First-principles data

compound & symmetry & system & functional & remark & electron effective mass m* [m0] \\
\hline
Ba2Sr3CaO6 & C2 & - & DFT-PBEsol & doubtful & 0.51 \\
Mg6Se5Te & C2/m, no. 12 & - & hybrid DFT (HSE06) & doubtful & 0.27 \\
As4Ir4Se3Te & R3, no. 146 & - & DFT-PBEsol & - & 0.65 \\
In3Ga2P5 & Imm2 & - & HSEsol & - & 0.10 \\
WMo4S10 & Cm & sheet, 1 layer & optB88-vdW & - & 0.44 \\
HgPbSSe & P2/m, no. 10 & - & HLE17 & - & 0.36 \\
As3Be2PSn2 & C2, no. 5 & - & HLE17 & doubtful & 0.26 \\
KBaHgSb & F-43m & - & DFT (r2SCAN) & - & 0.22 \\
AgInTiS3 (silver indium titanium sulfide) & Cmcm, no. 63 & - & hybrid DFT (HSE06) & - & 0.83 \\
ThZrTiO6 (thorium zirconium titanium oxide) & Cm, no. 8 & - & SG4 & doubtful & 3.30 \\
Hf2ZrS2Se4 & C2/m & sheet, 2 layers & rVV10 & doubtful & 0.38 \\
YPSe4 & P-1 & sheet, 1 layer & HSE06+D3(BJ) & - & 0.82 \\
HfMg4O12Ti2Zr & R3, no. 146 & - & DFT-PBEsol & - & 4.12 \\
RbKNaSb & F-43m & - & TASK & - & 0.23 \\
InGaSe2 (indium gallium selenide) & P-1, no. 2 & - & hybrid DFT (HSE06) & - & 0.16 \\
FrTlCl3 (francium thallium chloride) & Fm-3m, no. 225 & - & r2SCAN+D4 & - & 0.31 \\
B2C2Ca & I4/mcm, no. 140 & - & hybrid DFT (HSE06) & doubtful: two programs disagree under PBEsol & 0.62 \\
Ga5NP4 & Imm2, no. 44 & - & DFT-PBEsol & doubtful: the gap is so narrow that the bands may be inverted & 0.09 \\
BaTa2O6 & C2/m & - & DFT (r2SCAN) & - & 1.11 \\
Cd4SeTeS2 & Amm2 & - & DFT-PBEsol & doubtful: the gap is so narrow that the bands may be inverted & 0.06 \\
AuBr3I2K2 & P1, no. 1 & - & r2SCAN+rVV10 & doubtful & 0.25 \\
Ba4HfSn3O12 (barium hafnium tin oxide) & R-3m, no. 166 & - & DFT-PBEsol & - & 0.35 \\
Ag2PbBr4 (silver lead bromide) & C2/m, no. 12 & - & hybrid DFT (HSE06) & - & 0.47 \\
Ca2SnTe3 (calcium tin telluride) & P-3m1, no. 164 & - & DFT-PBEsol & - & 0.42 \\
CdHgZn3Te5 (cadmium mercury zinc telluride) & R3m, no. 160 & - & HISS & - & 0.10 \\
Na2LiRh3S6 (sodium lithium rhodium sulfide) & R-3, no. 148 & - & DFT-PBEsol & - & 0.37 \\
In2AlGaS4 (indium aluminum gallium sulfide) & C2, no. 5 & - & WC & doubtful: the gap is so narrow that the bands may be inverted & 0.25 \\
NaSbSe2 & C2/m, no. 12 & - & PBEsol+D3 & - & 0.16 \\
Sn2ZnO3 (tin zinc oxide) & Pmn21, no. 31 & sheet, 1L & DFT (LDA) & - & 0.72 \\
GeTe6Ti & C2/m, no. 12 & sheet, 1L & r2SCAN+D3(BJ) & - & 0.15 \\
LaPtI (lanthanum platinum iodide) & P-3m1, no. 164 & - & LDA (VWN) & - & 1.17 \\
CI2Y2 & R-3m, no. 166 & - & rSCAN & - & 0.49 \\